Calculated properties

Within DFT-LDA, Ca₂RuIr₃Si₄ [P4̄m2] is found to have a density of states N(E) averaged over approximately EF ± 0.4 eV of 0.460 states/eV per atom. Neutral interstitial F in RuWO₅ [Pmma] (28-atom supercell) was studied in WC, where its density of states N(E) averaged over approximately EF ± 0.4 eV equals 0.217 states/eV per atom.